Computed values

Q: What does ωB97M-V/SMD//B3LYP-D4 with no outer waters give for the monoanion [TeOF3(OH)2]⁻ in water solution (octahedral coordination, spin singlet)?
A: The lowest Wiberg bond order from Te to F is 0.43, the highest Wiberg bond order from Te to F is 0.45, the Wiberg bond order from Te to oxo is 1.02, the lowest Wiberg bond order from Te to hydroxide is 0.62 and the highest Wiberg bond order from Te to hydroxide is 0.63.